Computed values

At the rev-vdW-DF2 level, the band of the O-H stretch of hydrogen-bonded OH bonded to Si and Zr (one mode per cell) at the reacting site after the step O-SiMe3* + ZrCl4 → O-ZrCl3* + SiMe3Cl (earlier: SiMe3(NMe2) binds at O-H and loses NMe2 as HNMe2) on OH-terminated α-cristobalite SiO2(101) with 4.9 single Si-OH groups per nm² (computational cell 1.6 nm² in area) (remark: such values missed their lab check in r2SCAN+rVV10; the product may have lower forms) shows a harmonic frequency of 3421 cm-1.